Calculated properties

Formula	Space group	Method	Formation energy from the elements [eV atom⁻¹]
K2NiF4-type Sr2MnO4	-	r2SCAN+U	-2.7
orthorhombic YScO2Te	Cmmm	HSE06	-3.0
tetragonal Mg2HfNi2	I4mm	r2SCAN	-0.2
ellisite (Tl3AsS3)	R3m	r2SCAN	-0.4
rhombohedral Ba3ErRhO6	R-3c	r2SCAN	-2.8
Nd3CuAl5	P-62m	r2SCAN	-0.5
tetragonal Rb2MgSiTe4	I-42m	r2SCAN	-0.9
cubic RbSrPd4	F-43m	LDA	-0.3